Within vdW-DF2, Hf(OtBu)4 adsorbed on TiN(111), with a full layer of O in the places of the next N (coverage 0.68 per nm², intact) (remark: an idealized termination; a bond of the surface opens) is found to have a shortest O_ads–Ti_surf bond distance of 2.07 Å.